{"formula": "α-cristobalite SiO2(101) with 4.9 single silanols per nm²", "case": "band of the bend of OH bonded to Hf (mixed with the motion of the slab's own bonds; torsion of OH bonded to Si; one mode per cell) at the reacting site before the step Hf-O-H* + ZnEt2 → Hf-O-ZnEt* + C2H6 (earlier: HfCl4 binds at O-H and loses Cl as HCl, then H2O replaces the grafted group's Cl with OH, releasing HCl (three times)), 1.6 nm² cell", "xc": "DFT (PBEsol)", "remark": "such values missed their lab check in r2SCAN+rVV10; less sure, as it couples to atoms that were held", "ν̃_harm [cm-1]": 645}